Simulation summary

amorphous In-Ga-Zn-O (In:Ga:Zn = 1:3:6), O atom (of those within 4 Å) whose 1s level changes most at an O vacancy (charge 0) by LAK ΔSCF on r²SCAN geometries (remark: not checked against measurements; a learned potential made the glass; some sites may ionize in a larger cell; some sites include a lasting rearrangement of the glass) => average O 1s binding energy shift of 17 sites with respect to the O average in the defect-free film -0.03 eV, E_b(O 1s, lowest of 17 sites) − E_b(O 1s, defect-free film mean) -0.74 eV, shift in O 1s core-electron binding energy (ΔCEBE) from the O average of the film without defects, maximum of 17 sites 1.29 eV, 1σ scatter in ΔE_B(O 1s) over 17 sites 0.50 eV, ΔBE(O 1s) vs. the defect-free film's O mean, avg. of the 3 sites bonded to 2 Ga + 1 Zn 0.10 eV, ΔBE(O 1s) vs. the defect-free film's O mean, avg. of the 6 sites bonded to 1 Ga + 3 Zn 0.14 eV
wurtzite GaN, point defect Ruᵢ, net spin 0 μB at charge +2 and 1 μB at charge +1 by HSE06 (remark: one charge is never the lowest (negative U); such energies were too low in their lab check) => E_opt (vertical), electron photoionization to the conduction band from charge +1 1.55 eV, classical (Franck-Condon) emission energy for radiative hole capture at charge +1 1.66 eV
gas-phase dissociative electron attachment e⁻ + ZnCpCl → ZnCl + Cp⁻ by B2GP-PLYP-D3(BJ)//ωB97X-D3(BJ) (remark: not checked against measurements) => minimum energy thermochemically required for the reaction at 0 K 1.09 eV
the gas-phase dissociative electron attachment e⁻ + SnF(dmamp) → SnF + dmamp⁻, dmamp: 1-dimethylamino-2-methyl-2-propoxo by PBE0-D3(BJ)//ωB97X-D3(BJ) (remark: not checked against measurements) => minimum energy thermochemically required for the reaction at 0 K 2.35 eV
O vacancy in a stack of orthorhombic Hf0.5Zr0.5O2 between W(001) electrodes, 6.8 Å from the electrode's outer plane at interface 1, in the orthorhombic Hf0.5Zr0.5O2, at a site bonded to 2 Hf + 1 Zr, 7.5×10¹³ per cm² by HSE06 (remark: one site in one model; not checked against measurements) => E_form (E_F = electrode Fermi level, μ referenced to molecular O₂) 6.31 eV, O scavenging energy with the electrode interior taking up this site's O interstitially (negative = energy gain) 6.36 eV, energy to move O from this site to the nearer interface (negative if favorable) 1.64 eV
otherwise hydrogen-covered germanium (110) face, band of the rock of GeH3 bonded to Ge (2 modes per cell) at the reacting site after the step GeH4(g) → GeH3* + H* (at two bonded surface atoms (bare Ge and bare Ge)), 1.4 nm² cell by rev-vdW-DF2 (remark: not checked against measurements; the product may have lower forms) => infrared intensity I_⊥ (per cell, field perpendicular to the surface plane) 1.2 km/mol
aqueous half-reaction [Ir(NH3)6]⁴⁺ + e⁻ ⇌ [Ir(NH3)6]³⁺ by PBE0-D3(BJ)/SMD//B3LYP-D4 with no outer waters and a literature proton hydration energy (remark: the same calculation in ωB97M-V/SMD missed its lab check; the method's mean absolute error on like measurements is 0.38 V) => standard half-cell reduction potential versus SHE 2.86 V
Sc in place of Ga paired with a vacancy of N at the 180° domain wall on (10-10) in wurtzite GaN, the zigzag inversion boundary IDB*, charge +1, defect at (0.333, 0.667, 0) and (0.333, 0.667, -0.5) of the non-polar parent's cell, one defect per 99 Å² of wall by PBEsol on r²SCAN+rVV10 geometries (remark: not checked against measurements; uncorrected for its images' field, which can attract the wall) => E_bind (defect–wall, positive when attractive) 0.395 eV, absolute energy difference between the two domains 0.033 eV
amorphous InGaZnO4 (cooled at 270 K/ps), O atom (bonded to 2 In and 2 Zn; 3.70 Å from the defect) at interstitial H (charge +1; as a hydroxyl; nearest metals Ga at 2.5 Å, In at 2.7 Å, Zn at 3.0 Å, In at 3.2 Å and Ga at 3.6 Å) by LAK on r²SCAN geometries (remark: such values missed their lab check; a learned potential made the glass) => C_Q(¹⁷O) -1.39 MHz
hexagonal OsZrGe (P-62m), r2SCAN structure by r²SCAN + spin-orbit coupling => average Fermi velocity 5.04 ×10⁵ m/s
gamma-InSe, point defect Siᵢ, with the pure elements as reservoirs by rev-vdW-DF2 with HSE06 band edges (remark: a lower state may be missing; not checked against measurements) => defect formation enthalpy with the Fermi energy at midgap 2.24 eV, ground-state defect charge for E_F − E_V = E_g/2 2 e
pair of neutral Ar and Rh atoms in vacuum, lowest electronic state found, positive if the Rh end is positive by scalar-relativistic r²SCAN => permanent dipole moment (PDM) at R = 2 Å 0.05 D, permanent dipole moment (PDM) at R = 2.2 Å -0.36 D, permanent dipole moment (PDM) at R = 2.4 Å -0.75 D, permanent dipole moment (PDM) at R = 2.6 Å -1.86 D, permanent dipole moment (PDM) at R = 2.8 Å -1.44 D, permanent dipole moment (PDM) at R = 3 Å -1.07 D
clean Mo(110) vs. amorphous SiO₂ with 4.1 OH/nm², initial uptake of tricarbonyl(cycloheptatriene)molybdenum after the inhibitor 3-hexyne (100 Pa; a full layer wherever it stays), precursor at 10 Pa by transition-state theory on r²SCAN+rVV10 (no better than guessing on published processes) (remark: this method missed its lab check on sticking probabilities; first steps on ideal surfaces, not a film's selectivity; one patch of a glass that a learned potential made; the slab has a lower form; this approach missed its lab check on selectivity; uptake on Mo(110) is rough; uptake on SiO2 may be too low) => log10[uptake rate on Mo(110) / uptake rate on SiO₂] at 150 °C -18.9
TaCl5 adsorbed on bare CoSi2(111), ending in a Si-Co-Si trilayer, coverage 0.91 per nm², intact by vdW-DF2 (remark: not checked against measurements; at best metastable, as a reacted form is lower in r2SCAN+rVV10) => ΔE_ads (negative means binding) -0.28 eV
Sr-doped, O-deficient tetragonal Hf₀.₅Zr₀.₅O₂ (P42/nmc) with Sr on 3.12% of cation sites and compensating vacancies on 1.56% of O sites, clamped to the polar phase's (111) plane at -2% biaxial strain, in its own lowest orientation, one quasi-random Zr16Hf15SrO63 cell by r²SCAN+rVV10 (remark: the tetragonal cell is distorted, and is tetragonal only on average) => effective coordination of O atoms 3.4, mean bond distance of O to its bonded neighbours 2.138 Å
dissociation of adsorbed Ti(NH₃)Br₃ into adsorbed Ti(NH₃)Br₂ and Br on the N/Ti-terminated TiN(100) surface by harmonic transition-state theory on rev-vdW-DF2 (remark: this method missed its lab check on barriers) => log10 k_f(200 °C) in s⁻¹ 4.6, log10 k_f(300 °C) in s⁻¹ 6.1, log10 k_f(400 °C) in s⁻¹ 7.2, log₁₀(k_−1/s⁻¹), reverse step, per site with θ = 1 for each reacting adsorbate, T = 300 °C 11.3